First-principles data

intermetallic Sc<sub>2</sub>MnZn<sub>3</sub> in P6<sub>3</sub>/mmc
functional: r²SCAN
magnetization: 0.33 T
spin polarization P at the Fermi energy: -20 %